First-principles data

α-quartz SiO2(10-10) surface with 7.6 vicinal Si-OH groups per nm², etch step (*O)3Si(OH) + H2O(g) → (*O)2Si(OH)2 + *OH (H2O breaking the Si-O back bond), in-plane cell area of 1.31 nm² by rev-vdW-DF2//r2SCAN+rVV10 (remark: r2SCAN+rVV10 missed its lab check on barriers) → activation energy Ea with respect to the adsorbed reactant state 1.98 eV, barrier height relative to the separated reactants 1.37 eV, reverse barrier 1.24 eV
cristobalite-like germanium(IV) selenide in I-42d, No. 122, Ir on the Ge site by r2SCAN+rVV10 with HSE06 band edges → ZPL (h⁺ capture at q = -1) 1.23 eV, E_rel (h⁺ capture at q = -1) 0.81 eV, crossing-point barrier for nonradiative multiphonon hole capture by the center in charge state -1 0.06 eV
reaction Al(CH3)2Cl* + CuI* → Al(CH3)2ClI* + Cu* on Al/Cu-terminated θ-CuAl2(101) by r2SCAN+rVV10//rev-vdW-DF2 (remark: the same calculation in rev-vdW-DF2 missed its lab check; only an estimate, as no saddle converged; further bonds break past the saddle) → activation barrier from reactants adsorbed at infinite separation 0.76 eV
Co diffusion along the Σ3 (111)[1-10] symmetric tilt grain boundary in fcc Cu by DFT (PBEsol) (remark: the same calculation in r2SCAN missed its lab check) → Co_Cu–V_Cu pair migration barrier along [1-10] 1.08 eV, Co_Cu–V_Cu pair migration barrier along [11-2] 1.08 eV
initially bare W(110), then modified (added O: 10.6 per nm²), recoil ejection of W from the surface, kick along the outward normal to the W atom, which has 10 W-W and 3 W-O bonds to the surface and lies 1.16 Å below the highest atom, 0.85 nm² cell at 0 K, one trajectory after a recoil of 17.97 eV by r2SCAN molecular dynamics → maximum restoring force on the W atom 6.41 eV/Å, upward displacement of the W atom at maximum force 2.89 Å, zenith angle of the direction of travel as the ejected W clears the surface 23 deg, lateral kinetic energy of the W atom as it clears the surface 0.31 eV, total kinetic energy of the slab atoms at the moment the W comes clear 1.83 eV, maximum atomic displacement in the slab as the W atom clears the surface 1.42 Å
OsAl in Pm-3m, No. 221, Co on the Al site, chemical-potential range limited by precipitation of the pure elements or by vacancies forming spontaneously, without other compounds as competing phases by RPBE on r2SCAN geometries (remark: not checked against measurements) → defect formation energy of dissolved Co, Os-rich chemical potentials, bulk Co reference 0.85 eV, defect formation energy of dissolved Co, Al-rich chemical potentials, bulk Co reference 1.58 eV
Langmuir–Hinshelwood step cyclo[CCHCH2CH2CHCHCH2CH](a) + O(a) → cyclo[CCH2CH2CHCCHCH2CH](a) + OH(a) over Pt(111) by harmonic transition-state theory on r2SCAN+rVV10//rev-vdW-DF2 (remark: the same calculation in rev-vdW-DF2 missed its lab check on barriers) → 200 °C forward rate constant per site at unit coverages, log10(k/s⁻¹) -0.6, 300 °C forward rate constant per site at unit coverages, log10(k/s⁻¹) 1.7, 400 °C forward rate constant per site at unit coverages, log10(k/s⁻¹) 3.4, log10 of the backward rate constant in site⁻¹ s⁻¹ at 300 °C and unit coverages -0.2
β-Si3N4(0001) with 6.0 NH2 and 6.0 NH per nm², band of the rock of CH3 bonded to C (mixed with the rock of CH3 bonded to N; the higher in wavenumber of 2 such; one mode per cell) at the reacting site after the step N-H* + Hf(NEtMe)4 → N-Hf(NEtMe)3* + HNEtMe, 1.5 nm² cell by r2SCAN+rVV10 (remark: the product may have lower forms) → contrib. of named motion to band 44 %
amorphous indium zinc oxide with an atomic In:Zn ratio of 1:1, In atom (neighbours O at 2.06, 2.07, 2.16, 2.23 and 2.31 Å; nearest metal Zn at 3.20 Å; 3.67 Å from the defect) at an O vacancy (charge +2; the missing O was bonded to 2 In and 2 Zn; nearest metals Zn at 2.1 Å, Zn at 2.2 Å, In at 2.3 Å, In at 2.8 Å and In at 3.3 Å) by r2SCAN meta-GGA (remark: not checked against measurements; a learned potential made the glass; without the cell's charged background, about 0.2 eV higher per unit of positive charge; with the core hole its sign may differ) → initial-state contribution to the In 1s binding energy shift from the average over In atoms in the defect-free film 0.66 eV, initial-state In 1s core-level binding energy shift relative to the same atom in the defect-free structure 0.68 eV
the gas-phase reaction MoO2(acac)2 + SiH(NH2)3 → MoH(O)2(acac) + Si(NH2)3(OC(CH3)(CHC(O)(CH3))), second reactant: a molecular model of a hydride on nitride; surface modeled: silicon nitride; acac: acetylacetonate by ωB97M-V//ωB97X-D3(BJ) (ωB97X-V for some structures) → Eckart tunnelling factor κ at 100 °C for the highest TS 1, Eckart tunnelling factor κ at 200 °C for the highest TS 1, Eckart tunnelling factor κ at 300 °C for the highest TS 1, Eckart tunnelling factor κ at 400 °C for the highest TS 1
indium gallium zinc oxide (InGaZnO4) in P2/m, No. 10, Sn on the In site paired with W on the In site, cation-ordered, two In sites, one 6-fold O-coordinated at a mean 2.19 Å, the other 6-fold O-coordinated at a mean 2.19 Å, total moment 1 μB (charge +3) and 2 μB (charge +2), metastable at charge +2 by HISS (remark: the pair isn't bound at some charges; such values missed their lab check) → structural relaxation energy of the q = +3 state from the atomic positions of the q = +2 state 1.15 eV, S (q = +3, from the q = +2 geometry) 24, accepting-mode phonon energy ħΩ for charge state +3, along the +3/+2 configuration coordinate 43 meV, structural relaxation energy of the q = +2 state from the atomic positions of the q = +3 state 1.15 eV, S (q = +2, from the q = +3 geometry) 25, accepting-mode phonon energy ħΩ for charge state +2, along the +3/+2 configuration coordinate 42 meV
aminated monoclinic HfO2(001), with 3.8 bridging NH2 and 3.8 bridging OH per nm², band of the scissor of NH2 bonded to two Hf (one mode per cell) at the reacting site before the step N-H* + SiMe3(NMe2) → N-SiMe3* + HNMe2, 1.1 nm² cell by DFT (PBEsol) (remark: not checked against measurements) → out-of-plane IR intensity per cell 24 km/mol
Si0.5Ge0.5 biaxially strained to match the underlying Si(001) substrate, Ge atom (bonded to 3 Si at 2.40 to 2.69 Å and 1 Ge at 2.45 Å; 3.5 Å from the defect's centre; 4.7 Å into the Si0.5Ge0.5 from the interface) at a Ge vacancy (charge -2; 2.1 Å into the Si0.5Ge0.5 from the interface) in a stack by r2SCAN ΔSCF on HSE06 geometries (remark: atoms' shifts narrowly missed their lab check; one small model of the interface) → Ge 2p CLS vs. the same atom with the defect absent -0.85 eV
clean Co(0001) single-crystal surface, ordered monolayer of the alcohol C18H38O (R-OH → RO* + ½ H2, R = octadecyl), molecules packed at 4.76 per nm², 1 to a cell by r2SCAN+rVV10 on rev-vdW-DF2 geometries (remark: not checked against measurements; uncertain by about 0.2 μB) → adsorbate-induced shift in the spin moment of the FM slab 0.4 μB per molecule
HfZrO4 in Pc, Ga on Hf's site next to Ga on Hf's site, polar orthorhombic phase, Hf and Zr in alternate (001) planes, charge -1, spin 1/2, about C1 symmetry, nucleus: O with 1 Ga at 1.90 Å and 1 Zr at 2.19 Å, with the most spin by PBEsol on HSE06 geometries (remark: this charge is never the stable one) → ¹⁷O hyperfine coupling (Axx + Ayy + Azz)/3 -26.8 MHz, anisotropic ¹⁷O hyperfine coupling constant b (A∥ = a + 2b) -88.0 MHz, quadrupolar coupling constant χ of oxygen-17 -8.38 MHz, spin density integrated over the atom's Voronoi cell 0.577 electrons
amorphous indium gallium oxide with an atomic In:Ga ratio of 1:2, O atom (bonded to 2 In and 2 Ga; to 2 In and 1 Ga without the defect; 3.20 Å from the defect) at an O vacancy (charge 0; the missing O was bonded to 2 In and 1 Ga; nearest metals Ga at 1.6 Å, In at 1.7 Å, In at 2.7 Å, In at 2.9 Å and Ga at 3.4 Å) by LAK on r2SCAN geometries (remark: such values missed their lab check; a learned potential made the glass) → C_Q(¹⁷O) 2.51 MHz
uncovered (111) face of iridium, loss peak (mostly the symmetric C-H stretch of CH3 bonded to Al) in the infrared difference spectrum (after less before, reacting groups only, field normal to the surface, 20 cm-1 line width) of the step Cl* + AlMe2* → AlMe2Cl (earlier: AlMe2Cl monomer dissociates at its bond to Cl), simulation cell of 1.0 nm² by r2SCAN+rVV10 (remark: such values missed their lab check in r2SCAN+rVV10; the product may have lower forms) → harmonic frequency ω 3006 1/cm
elemental silicon-I, substitutional Au impurity paired with Fe at an interstitial site, charge -1, spin 2, about Cs symmetry, nucleus: Au with 4 Si at 2.32 to 2.44 Å and 1 Fe at 2.53 Å, part of the defect, 2.53 Å from the atom with the most spin by DD-PBE0 on HSE06 geometries (remark: the ground state is unsure) → spin density integrated over the atom's Voronoi cell 0.147 electrons
boron nitride (BN) in P6_3mc, No. 186, hexagonal wurtzite, shear plane (0001), shear direction [1-100], cell otherwise free to deform by r2SCAN meta-GGA → separation of the boron–nitrogen neighbours most extended by the load when sheared to 17.5% strain 1.656 Å, separation of the boron–nitrogen neighbours most extended by the load when sheared to 21% strain 1.681 Å, separation of the boron–nitrogen neighbours most extended by the load when sheared to 24.5% strain 1.709 Å
hexagonal gallium mononitride, B on the Ga site paired with interstitial Ga, ground-state structure at each charge state q by HSE06 hybrid DFT (remark: not checked against measurements) → lowest principal value of the force dipole tensor at defect charge q = 0 (positive when it dilates the crystal) 16.3 eV, P2 (q = 0), elastic dipole tensor eigenvalue with P1 ≤ P2 ≤ P3 (positive for expansion) 18.8 eV, largest principal value of the elastic dipole tensor in charge state 0 (positive for lattice expansion) 23.5 eV
gas-phase protolysis Ti(NH2)CpCl2 + NH3 → Ti(NH2)2CpCl + HCl by r2SCAN-D4//ωB97X-D3(BJ) (remark: the same calculation in ωB97M-V missed its lab check on activation energies) → singlet TS enthalpy at 298 K with respect to the isolated reactants (step 2 of 2) 66.4 kJ/mol
GeS2 (amorphous), one CH4 molecule by rev-vdW-DF2 on r2SCAN+rVV10 geometries (remark: not checked against measurements; a learned potential made the glass; in some cells the top is approximate, as no saddle converged, or what the saddle joins is unconfirmed, or the barrier is only a lower bound for its path, or one of the path's saddles is unconfirmed, so the barrier may be too low) → median permeation barrier over 5 cells (highest point on the lowest-barrier path through the glass, relative to the free gas) 0.61 eV, energy barrier for diffusion along the easiest path through the glass (highest point minus lowest-energy site, median of 5 supercells) 0.87 eV
4H-SiC in P63mc, C on Si's site next to P on Si's site, on the quasi-cubic site of Si and the quasi-cubic site of Si, net spin 0 μB at charge +1 and 1 μB at charge 0 by HSE06 hybrid DFT (remark: one charge is never the lowest (negative U); such energies were too low in their lab check) → vertical photoionization energy for electron emission from charge state 0 1.39 eV, vertical emission energy for radiative capture of a hole by the defect in charge state 0 1.75 eV
gas-phase exchange reaction between SiH[N(CH3)2]3 and SiH2Cl2 to form SiHCl[N(CH3)2]2 + SiH2ClN(CH3)2 by transition-state theory with Eckart tunneling on PBE0-D3(BJ)//ωB97X-D3(BJ) (remark: not checked against measurements; part of the path wasn't followed, so the barrier may be higher) → log10 rate constant (cm3 molecule-1 s-1, 100 °C, high-P limit) -21.8, log10 rate constant (cm3 molecule-1 s-1, 200 °C, high-P limit) -20.6, log10 rate constant (cm3 molecule-1 s-1, 300 °C, high-P limit) -19.8, log10 rate constant (cm3 molecule-1 s-1, 400 °C, high-P limit) -19.2